Calculated properties

compound; symmetry; functional; colour parameter L*; a* value; b* value; chroma C*
MgAg₂Sn; P4/mmm; r2SCAN; 86; -1; -5; 5